Simulation summary

When cubic MgRuIrSn (space group #216) is calculated with r²SCAN, the bulk modulus B$_{0}$ is 188 GPa. We ran r²SCAN on rhombohedral Li$_{4}$Ta$_{3}$NbO$_{12}$ (space group #146) and found that its bulk modulus B$_{0}$ is 129 GPa. When Pt2AgZn6 (space group C2/m) is calculated with r²SCAN, the bulk modulus B$_{0}$ is 138 GPa. We ran r²SCAN on orthorhombic Rh$_{6}$Zn$_{5}$In (space group #71) and found that its bulk modulus B$_{0}$ is 191 GPa. When LaY7O12 (space group I212121) is calculated with r²SCAN, the bulk modulus B$_{0}$ is 144 GPa. When rhombohedral Ti$_{3}$TaTe$_{8}$ (space group #166) is calculated with r2SCAN+rVV10, the bulk modulus B$_{0}$ is 31 GPa. When rhombohedral ZnSiF$_{6}$ (space group #148) is calculated with r²SCAN, the bulk modulus B$_{0}$ is 39 GPa. When monoclinic C$_{18}$H$_{12}$N$_{2}$NiS$_{2}$ (space group #14) is calculated with r2SCAN+rVV10, the bulk modulus B$_{0}$ is 17 GPa. When Nb2V2GeSi (space group P4mm) is calculated with r²SCAN, the bulk modulus B$_{0}$ is 190 GPa. We ran r2SCAN+rVV10 on rhombohedral HfSe$_{2}$ (space group #166) and found that its bulk modulus B$_{0}$ is 34 GPa. When rhombohedral Pd$_{4}$Zn (space group #166) is calculated with r²SCAN, the bulk modulus B$_{0}$ is 171 GPa. We ran r²SCAN on Be(OH)2 (space group P212121) and found that its bulk modulus B$_{0}$ is 57 GPa.